Calculated properties

Crystal	Symmetry	Method	Remark	net magnetization [μB/atom]
Mg$_{3}$V$_{3}$O$_{8}$	R$\bar{3}$m, #166	r2SCAN	-	0.00
cesium trichlorotitanate(III)	Pm$\bar{3}$m, #221	r²SCAN+U	-	0.00
NdMn$_{6}$Ge$_{6}$	P6/mmm, #191	r2SCAN	4f moments left out; the magnetic order is undecided	0.00
CsIn$_{2}$Al$_{2}$Sb$_{3}$Te$_{2}$	P$\bar{4}$m2, #115	r²SCAN+rVV10	-	0.00
ordered W$_{1.5}$Mo$_{1.5}$Te$_{4}$	R3, #146	r2SCAN	-	0.00
ordered MoSe$_{0.25}$S$_{1.75}$	P6$_{3}$mc, #186	r2SCAN	-	0.00
hexagonal zirconium monophosphide	P6$_{3}$/mmc, #194	r2SCAN	-	0.00
PdPt$_{2}$Cu	Cmmm, #65	r2SCAN	-	0.00
Ti2PbO	P63/mmc	r2SCAN	-	0.00
Sr$_{4}$Ni$_{3}$O$_{10}$	Pbca, #61	r2SCAN	-	0.00
K$_{4}$Mo$_{14}$N$_{21}$	R3, #146	r2SCAN	-	0.00
YTeF	P$\bar{6}$m2, #187	r²SCAN+rVV10	-	0.00
Cs$_{2}$CaGeTe$_{2}$Se$_{2}$	Fmm2, #42	HSE06+D3	-	0.00
Cu3ZnInSnO6	P21	HSE06	-	0.00
Bi$_{3}$OTe$_{3}$	P6$_{3}$/m, #176	r²SCAN+rVV10	-	0.00
InCrNbO$_{7}$	P$\bar{3}$, #147	r²SCAN+rVV10	-	0.00
CuBe$_{3}$AlO$_{5}$	P6$_{3}$mc, #186	r²SCAN+U	-	0.00
Ti$_{4}$Sb$_{7}$Se$_{17}$	P3, #143	r²SCAN+D4	the magnetic order is undecided	0.08
Co5Ge	C2/m	r2SCAN	-	1.38
Gd$_{3}$Lu$_{5}$Sc$_{2}$H$_{10}$O$_{10}$	P$\bar{4}$m2, #115	HSE06	-	0.00
scandium monoselenide	P6$_{3}$/mmc, #194	r2SCAN	-	0.00
LiCaAlP$_{2}$	P2/m, #10	r2SCAN	-	0.00
Li$_{15}$Ni$_{2}$Co$_{15}$C$_{64}$O$_{64}$	R3m, #160	r2SCAN	-	0.00
CuHgBe2InTe5	P1	HSE06	-	0.00
ordered ZnBeSe$_{0.5}$S$_{1.5}$	Pmn2$_{1}$, #31	r2SCAN	-	0.00
LaScGe	P4/nmm, #129	r2SCAN	-	0.58
Fe$_{2}$Co$_{2}$NiAl$_{5}$	P4/mmm, #123	r2SCAN	-	0.00
V$_{3}$Ni$_{10}$Zn	C2/m, #12	r2SCAN	-	0.00
Sr$_{8}$Ga$_{16}$S$_{31}$	P1, #1	HSE06	-	0.00
Ni4In2RhSbO12	R3	r2SCAN	the magnetic order is undecided	0.30
ScSnS$_{2}$Br	Pnma, #62	r²SCAN+rVV10	-	0.00
Ti3Cu2Hg2Zn2	I4/mmm	r2SCAN	the magnetic order is undecided	0.31